subsurface interstitial F under the Al-terminated Al3Ti(110) surface, the most weakly bound atom of an adsorbed layer of 5.7 F atoms/nm² (4 per cell), with the others left on the surface, most stable site up to 2.15 Å deep by BEEF-vdW on rescaled rev-vdW-DF2 geometries (remark: the same calculation in rev-vdW-DF2 missed its lab check on pure metals) → energy relative to the F adatom 1.80 eV